Calculated properties

MgO (magnesia), +3% uniaxial strain along [111], other dimensions held
functional: WC
hole effective mass m_h* harmonically averaged over directions: 0.847 m_e

cubic perovskite barium titanium oxide, -1.5% biaxial strain in the (001) plane
functional: r²SCAN
remark: doubtful
hole effective mass m_h* harmonically averaged over directions: 1.121 m_e

AlAs2Ga [No. 156]
functional: r²SCAN
hole effective mass m_h* harmonically averaged over directions: 0.203 m_e

Al3GaP2Sb2 [No. 115]
functional: r2SCAN+D3(BJ)
hole effective mass m_h* harmonically averaged over directions: 0.245 m_e
isotropic shear modulus μ (Hill approximation): 40.82 GPa
Young's modulus (Voigt–Reuss–Hill average): 103.2 GPa
C11: 137.7 GPa
C12: 29.53 GPa

Ca5OSe4 [No. 139]
functional: PBEsol
hole effective mass m_h* harmonically averaged over directions: 0.421 m_e

SSeSn, free-standing 2D crystal
functional: PBE
hole effective mass m_h* harmonically averaged over directions: 0.472 m_e

Ag3CuI4 [No. 166]
functional: PBE
remark: doubtful: the gap is so narrow that the bands may be inverted
hole effective mass m_h* harmonically averaged over directions: 0.653 m_e

Br3Cs2HfI3 [No. 160]
functional: r²SCAN
hole effective mass m_h* harmonically averaged over directions: 0.820 m_e